compound & space group & case & method & remark & result \\
\hline
Cu-Al compound CuAl$_2$ & I4/mcm, No. 140 & Ti_Al-F_i pair, θ phase structure, 96-site supercell, 1.90 Å apart, sharing no host neighbours, F beside 1 Al & r²SCAN & not checked against measurements; the interaction reaches far, so further shells and periodic images may matter & binding energy of the complex (positive if association is favoured) -0.485 eV \\
one Cs atom on a free-standing 1H-MoS$_2$ sheet with an O impurity on one S site of the upper surface & - & - & HSE06+rVV10 on r2SCAN+rVV10 geometries & the same calculation in r2SCAN+rVV10 missed its lab check & −ΔE$_{ads}$ at the most stable site, relative to the free atom 2.69 eV; E$_{TS}$ − E$_{free}$ atom for penetration through the sheet 9.85 eV; energy of the most strongly bound site measured from the adatom state on the pristine sheet -0.51 eV; energy of the penetration transition state referenced to the adatom on the pristine sheet 12.03 eV \\
Ru-Al compound RuAl & Pm$\bar{3}$m, No. 221 & O_i–O_i defect pair, CsCl type structure, 108-site supercell, 3.73 Å apart, sharing no host neighbours, each O beside 2 Al and 3 Ru & RPBE on rescaled r2SCAN geometries & not checked against measurements; the interaction reaches far, so further shells and periodic images may matter & binding energy of the complex (positive if association is favoured) -0.213 eV \\
one Ag atom on free-standing pristine graphene & - & - & HSE06+rVV10 on r2SCAN+rVV10 geometries & the same calculation in r2SCAN+rVV10 missed its lab check & −ΔE$_{ads}$ at the most stable site, relative to the free atom 0.18 eV; E$_{TS}$ − E$_{free}$ atom for penetration through the sheet 11.89 eV \\
one Na atom on suspended single-layer 1H-MoS$_2$ with two vertically aligned S vacancies, one per face & - & - & rev-vdW-DF2 on r2SCAN+rVV10 geometries & the same calculation in r2SCAN+rVV10 missed its lab check & −ΔE$_{ads}$ at the most stable site, relative to the free atom 2.14 eV; E$_{TS}$ − E$_{free}$ atom for penetration through the sheet 4.09 eV; energy of the most strongly bound site measured from the adatom state on the pristine sheet -0.95 eV; energy of the penetration transition state referenced to the adatom on the pristine sheet 5.27 eV \\
Al & Fm-3m & O-P pair (interstitial O and P on Al's site), 108-site supercell, 3.18 Å apart, sharing 2 host neighbours, O beside 4 Al & PBEsol on rescaled r2SCAN geometries & not checked against measurements; takes r2SCAN's k-mesh correction, which is too large for this functional & binding energy of the complex (positive if association is favoured) 0.094 eV \\
one Ga atom on suspended single-layer 1H-WS$_2$ containing one W vacancy & - & - & rev-vdW-DF2 on r2SCAN+rVV10 geometries & the same calculation in r2SCAN+rVV10 missed its lab check & −ΔE$_{ads}$ at the most stable site, relative to the free atom 4.42 eV; energy of the most strongly bound site measured from the adatom state on the pristine sheet -3.54 eV \\
free-standing h-BN monolayer with one B vacancy and one Rh adatom, at 4% biaxial tensile strain & - & - & HSE06+rVV10 on r2SCAN+rVV10 geometries & the same calculation in r2SCAN+rVV10 missed its lab check & −ΔE$_{ads}$ at the most stable site, relative to the free atom 8.44 eV; E$_{TS}$ − E$_{free}$ atom for penetration through the sheet -6.87 eV; energy of the most strongly bound site measured from the adatom state on the pristine sheet -7.21 eV; energy of the penetration transition state referenced to the adatom on the pristine sheet -5.63 eV \\
one Au atom on free-standing monolayer 1T-TiS2 with two S vacancies, one in each face and as close as they can be & - & - & RPBE on r2SCAN+rVV10 geometries & the same calculation in r2SCAN+rVV10 missed its lab check; the empty opening is metastable & −ΔE$_{ads}$ at the most stable site, relative to the free atom 2.39 eV; E$_{TS}$ − E$_{free}$ atom for penetration through the sheet -0.90 eV; energy of the most strongly bound site measured from the adatom state on the pristine sheet -1.52 eV; energy of the penetration transition state referenced to the adatom on the pristine sheet -0.03 eV \\
one Sr atom on free-standing monolayer h-BN with a single N vacancy & - & - & HSE06+rVV10 on r2SCAN+rVV10 geometries & the same calculation in r2SCAN+rVV10 missed its lab check & −ΔE$_{ads}$ at the most stable site, relative to the free atom 1.25 eV; E$_{TS}$ − E$_{free}$ atom for penetration through the sheet 5.03 eV; energy of the most strongly bound site measured from the adatom state on the pristine sheet -1.02 eV; energy of the penetration transition state referenced to the adatom on the pristine sheet 5.27 eV \\
Ir & Fm-3m & C-O pair (interstitial C and O off-centre on a vacant Ir site), 108-site supercell, 5.16 Å apart, sharing no host neighbours, C beside 6 Ir, O beside 3 Ir & PBEsol on rescaled r2SCAN geometries & not checked against measurements; may include binding to the vacancy beside O; the interaction reaches far, so further shells and periodic images may matter & binding energy of the complex (positive if association is favoured) 0.100 eV \\
Cr/h-BN (one Cr atom, pristine unsupported monolayer) & - & - & r2SCAN+rVV10 & this method missed its lab check & −ΔE$_{ads}$ at the most stable site, relative to the free atom 0.26 eV; E$_{TS}$ − E$_{free}$ atom for penetration through the sheet 5.78 eV; relative energy of the deepest site (zero: Cr atom in its bulk) 3.49 eV; transition-state energy for passing through the sheet, relative to bulk Cr 9.53 eV \\
one Ni atom on a substrate-free 1H-WSe$_2$ single layer with an isolated Se vacancy in the upper atomic plane of Se & - & - & r2SCAN+rVV10 & this method missed its lab check & −ΔE$_{ads}$ at the most stable site, relative to the free atom 4.34 eV; relative energy of the deepest site (zero: Ni atom in its bulk) 0.51 eV; energy of the most strongly bound site measured from the adatom state on the pristine sheet -1.74 eV \\
one W atom on suspended single-layer 1H-WS$_2$ with two vertically aligned S vacancies, one per face & - & - & RPBE on r2SCAN+rVV10 geometries & the same calculation in r2SCAN+rVV10 missed its lab check & −ΔE$_{ads}$ at the most stable site, relative to the free atom 3.79 eV; E$_{TS}$ − E$_{free}$ atom for penetration through the sheet -0.36 eV; energy of the most strongly bound site measured from the adatom state on the pristine sheet -2.98 eV; energy of the penetration transition state referenced to the adatom on the pristine sheet 0.45 eV \\
one iridium atom on an unsupported 1T-phase HfS$_2$ monolayer with one sulfur vacancy on the upper side & - & - & r2SCAN+rVV10 & this method missed its lab check & −ΔE$_{ads}$ at the most stable site, relative to the free atom 6.64 eV; E$_{TS}$ − E$_{free}$ atom for penetration through the sheet -4.91 eV; relative energy of the deepest site (zero: Ir atom in its bulk) 0.94 eV; transition-state energy for passing through the sheet, relative to bulk Ir 2.67 eV; energy of the most strongly bound site measured from the adatom state on the pristine sheet -1.78 eV; energy of the penetration transition state referenced to the adatom on the pristine sheet -0.05 eV \\
isolated Al atom on a suspended pristine 1H-WSe$_2$ monolayer & - & - & r2SCAN+rVV10 & this method missed its lab check & −ΔE$_{ads}$ at the most stable site, relative to the free atom 0.95 eV; E$_{TS}$ − E$_{free}$ atom for penetration through the sheet 1.34 eV; relative energy of the deepest site (zero: Al atom in its bulk) 2.78 eV; transition-state energy for passing through the sheet, relative to bulk Al 5.07 eV \\